DFT results

With r²SCAN, we obtain for the 197Au Mössbauer spectrum of NiPt2Au in P4mm a quadrupole splitting (Au) of 0.11 mm/s, a field gradient Vzz (Au) of 1.02 ×10²¹ V/m² and a field gradient's asymmetry (Au) of 0.00.